At the rev-vdW-DF2 level, a 2D form of ordered SnS₁.₅Se₀.₅ (#8) (2-layer) shows a hole mass (harmonic mean over directions) of 0.457 m_e.
According to HISS+SOC, CsHg₃RbS₈Sn₂ (#1) has a hole mass (harmonic mean over directions) of 1.390 m_e and an energy of mixing from Cs2Hg3Sn2S8 and Rb2Hg3Sn2S8 in the P-1 structure of 0.513 meV/atom.
According to GLLB-SC, a 2D form of AsS₂Tl (#2) (1 layer thick) (remark: doubtful) has a hole mass (harmonic mean over directions) of 2.443 m_e.
According to SOGGA, PbCd2HgSe4 (I-42m) has a hole mass (harmonic mean over directions) of 0.915 m_e, a shear modulus (Hill average) of 4.92 GPa, a Young's modulus (Hill average) of 14.27 GPa, an elastic constant C11 of 55.21 GPa, an elastic constant C12 of 43.41 GPa and an elastic constant C13 of 43.85 GPa.